Calculated properties

r²SCAN run on Sr4Be2Al6O3(BO3)8 in R32 (remark: without LO-TO splitting) finished: ω_max(Γ) = 1396 cm-1
r2SCAN+rVV10 run on MgSn6Ge7Te14 in R3 (remark: without LO-TO splitting) finished: ω_max(Γ) = 181 cm-1
HSE06 run on GeBO3 in P21/c (remark: without LO-TO splitting) finished: ω_max(Γ) = 1435 cm-1
r²SCAN run on Cs3TaNb2O6F6 in Pc (remark: without LO-TO splitting) finished: ω_max(Γ) = 940 cm-1
r²SCAN run on ordered W0.5Mo0.5O3 in P-1 (remark: without LO-TO splitting) finished: ω_max(Γ) = 1050 cm-1
r2SCAN+rVV10 run on NaSrP in P-62m (remark: without LO-TO splitting) finished: ω_max(Γ) = 252 cm-1
r²SCAN run on Zn4Si10O23F2 in P1 (remark: without LO-TO splitting) finished: ω_max(Γ) = 1239 cm-1
r2SCAN+U run on LuCuO3 in Pnma (remark: without LO-TO splitting) finished: ω_max(Γ) = 575 cm-1
r2SCANh run on M'-YTaO4 in P2/c (remark: without LO-TO splitting) finished: ω_max(Γ) = 827 cm-1 [experiment: highest zone-centre phonon = 818 cm⁻¹ (M' (modified monoclinic), powder, Raman-active modes only, Raman spectroscopy)]
r2SCAN+U run on NaCa2GdFe4Ti8O24 in Pmm2 (remark: without LO-TO splitting) finished: ω_max(Γ) = 784 cm-1
r2SCAN+U run on BaLaNiNbO6 in P21/m (remark: without LO-TO splitting) finished: ω_max(Γ) = 802 cm-1
GGA-PBEsol run on LiGaTiSiO6 in Cm (remark: without LO-TO splitting) finished: ω_max(Γ) = 827 cm-1
r2SCANh run on Lu2WO6 in P2/c (remark: without LO-TO splitting) finished: ω_max(Γ) = 859 cm-1
B3LYP run on Pb2SiO4 in P21/c (remark: without LO-TO splitting) finished: ω_max(Γ) = 899 cm-1
r²SCAN run on NaBaMgGaSe4 in I-4 (remark: without LO-TO splitting) finished: ω_max(Γ) = 299 cm-1
r2SCAN+U run on Ta2V4O9 in P-3c1 (remark: without LO-TO splitting) finished: ω_max(Γ) = 699 cm-1
r2SCANh run on MgGa2SiAs4 in I-42m (remark: without LO-TO splitting) finished: ω_max(Γ) = 392 cm-1
r²SCAN run on PbZrO3 in R3c (remark: without LO-TO splitting) finished: ω_max(Γ) = 786 cm-1
r2SCAN+rVV10 run on LiInTe2 in Pna21 (remark: without LO-TO splitting) finished: ω_max(Γ) = 330 cm-1
HSEsol run on Mg3Te2Se2 in P21/c (remark: without LO-TO splitting) finished: ω_max(Γ) = 338 cm-1
r2SCANh run on Mg3ZnSi3As6Se in R3 (remark: without LO-TO splitting) finished: ω_max(Γ) = 407 cm-1
HSE06 run on LiAgTiO3 in R3c (remark: without LO-TO splitting) finished: ω_max(Γ) = 805 cm-1
r2SCAN+rVV10 run on InSb2S4Cl in C2/m (remark: without LO-TO splitting) finished: ω_max(Γ) = 343 cm-1
r2SCANh run on λ-Ta2O5 in Pbam (remark: without LO-TO splitting) finished: ω_max(Γ) = 889 cm-1